Computed values

harmonic phonons in HSE06 (as a correction to r²SCAN's) run on monoclinic CuKS2 in C2/c, #15 (remark: relaxed again to an a axis 19% longer than its try's) finished: maximum HSE06 phonon frequency at Γ (no NAC) = 468 cm^-1, HSE06 most negative phonon frequency (0 if no imaginary modes) = -27 cm^-1, lowest HSE06 optical phonon frequency at Γ (negative if imaginary) = -16 cm^-1, phonon ω_min over cell-doubling q (HSE06, < 0 if imaginary) = -27 cm^-1, maximum phonon frequency (HSE06) = 468 cm^-1